DFT results

PBEsol ΔSCF on r2SCAN+rVV10 geometries predicts that a surface Co atom (bonded to 9 Co, and to Cl of the adsorbate; 0.1 Å above the adsorbate-free surface's top heavy atom; one of 6 alike) beside the adsorbed product of the step SiH2Cl* → SiH2* + Cl* (earlier: SiH2Cl2 dissociates at its bond to Cl) on bare (0001)-oriented cobalt surface (coverage 1.19 × 10¹⁴ cm⁻²) (remark: its lab check passed, but had no case like this; the product may have lower forms; about the mean of a spin-split line) has a binding energy offset of the cobalt 2p3/2 photoemission peak from the substrate's own peak of -0.18 eV.